Simulation summary

monoclinic ZrO2 (P21/c), Nb on Zr's site next to a vacancy of O, charge -2, spin 1/2, on the O site with 4 Zr at a mean 2.21 Å, about C1 symmetry, nucleus: Zr with 7 O at 2.05 to 2.28 Å, 3.47 Å from the atom with the most spin
functional: r2SCAN on HSE06 geometries
remark: hardly checked against measurements for such a metal; the isotropic part lacks core polarization; in a test radical the isotropic part was over 25% off the all-electron value
⁹¹Zr dipolar hyperfine term T (A∥ = a_iso + 2T): 0.52 MHz